Simulation summary

CsCl-type LiAg / PBE (remark: without LO-TO splitting) / top zone-centre optical mode: 315 cm^-1
Pb4SnTe5 [No. 12] / MACE-MPA-0 (machine-learned potential) (remark: without LO-TO splitting) / top zone-centre optical mode: 107 cm^-1
TeSe [No. 123], -2.25% uniaxial strain along [110] / PET-OMAD-S (machine-learned potential) (remark: without LO-TO splitting) / top zone-centre optical mode: 152 cm^-1
ordered MgSe0.75Te0.25 [No. 156] / SevenNet-0+D3(BJ) (machine-learned potential) (remark: without LO-TO splitting) / top zone-centre optical mode: 307 cm^-1
ZrSi2 (zirconium disilicide) [No. 70] / PET-MAD-S 1.6 (machine-learned potential) (remark: without LO-TO splitting) / top zone-centre optical mode: 348 cm^-1
Ca4CSeI2 [No. 12] / PBE (remark: without LO-TO splitting) / top zone-centre optical mode: 418 cm^-1
CoPt2Ni [R-3m] / PET-OMat-S (machine-learned potential) (remark: without LO-TO splitting) / top zone-centre optical mode: 240 cm^-1
B1 niobium(IV) carbide, -1.6% biaxial strain in the (001) plane / PBEsol (remark: without LO-TO splitting) / top zone-centre optical mode: 597 cm^-1 [experiment: unstrained NbC (Fm-3m): zone-centre TO phonon = 17 THz (zone-centre optical mode, TO and LO not distinguished)]